Computed values

3C-SiC (F-43m), neutral C vacancy, 54-atom cell; r²SCAN (remark: doubtful: the moment doesn't fit the electron count, so bands are partly filled on this k-mesh); net spin moment of the cell: 0.841 μB; largest spin moment on one atom: 0.066 μB
Al3N2As (Cm); MACE-MPA-0 (machine-learned potential); volume: 13.7 Å³/atom
AlInGa4P4As2 (010) (Cm), 17.8 Å slab; HSE06@PBE; calculated band gap: 1.42 eV
CsRbSb2O6 (Fm-3m); r2SCAN+rVV10; density of states within about 0.4 eV of the Fermi level: 0.114 states/eV per atom
Tl2BiSbSe4 (C2/m), (010) surface, 8.4 Å film; PET-OMat-S (machine-learned potential); surface energy: 0.19 J/m2
AlB2-type TiB2, neutral C interstitial, supercell of 24 atoms, under boron-rich conditions; GGA-PBE; formation energy: 6.07 eV
Mg2Sb3 (11-20) (P-3m1), 7.2 Å slab; PBE+D3(BJ) (remark: doubtful: it includes the strain energy of another functional's geometry); surface energy: 0.67 J/m2
Mg2ZnO3 (P3m1); DFT-LDA; lattice constant a: 3.239 Å; lattice constant c: 15.16 Å
K2NaAlH6 (Fm-3m); PET-OMat-S (machine-learned potential); volume: 13.4 Å³/atom
rutile MgF2 (P42/mnm), neutral F interstitial, under -2.4% of biaxial strain in the (001) plane, 24-atom cell; HSE06@PBE; calculated widest gap near the Fermi level: 5.845 eV; calculated gap between filled and empty levels: 3.697 eV; net spin moment of the cell: 1 μB; largest spin moment on one atom: 0.353 μB; vs experiment: undoped MgF2 (P42/mnm): band gap = 12.2 eV
ZnCdHfGeO6 (R3); DFT-LDA (remark: doubtful: it includes the strain energy of another functional's geometry); formation energy: -2.47 eV/atom
NbV2WSi8 (Pmmm), Ti substituting for V, 1 in 4; GGA-PBE; lattice constant a: 3.208 Å; lattice constant b: 6.437 Å; lattice constant c: 7.970 Å; mean distance from the doped site to its 10 nearest neighbours: 2.634 Å; change in volume per atom: 1.274 %
GeSiO4 (P-42_1m), Al dopant on a Si site, on 1 of 4 sublattice sites; GGA-PBEsol (remark: doubtful: it includes the strain energy of another functional's geometry); substitution energy: 1.08 eV
InYSc2N4 (Pmm2), neutral vacant N site (site 2 of 4), 32-atom supercell; GGA-PBE; mean outward shift of the defect site's first shell of neighbours: -0.004 Å; largest shift of a host atom: 0.118 Å
PbWS4 (I41/a), (001) surface, 7.8 Å film; DFT-LDA; ionization energy: 6.05 eV
Al2NP (P3m1); GGA-PBEsol; formation energy: -0.71 eV/atom